Calculated properties

compound	symmetry	system	method	remark	energy of formation [eV]
ordered TaW<sub>0.75</sub>Mo<sub>0.25</sub>	Pmmm, orthorhombic	V<sub>W</sub>[0] (site 2 of 2), 32-atom cell, from the pure elements	DFT-PBEsol	-	3.40
Al<sub>4</sub>Ga<sub>4</sub>NP<sub>7</sub>	Cm, monoclinic	O<sub>i</sub>[0], 32-atom cell, from the pure elements	TPSS	doubtful: it includes the strain energy of another functional's geometry	-2.08